First-principles data

PBEsol run on Y2Sc6AlInN10 [Pm, No. 6] finished: density = 5.194 g/cm³, ⟨d_NN⟩ = 2.229 Å, cell parameter a = 5.576 Å, b lattice parameter = 3.220 Å, lattice constant c = 13.12 Å, conventional unit cell angle β = 97.99 deg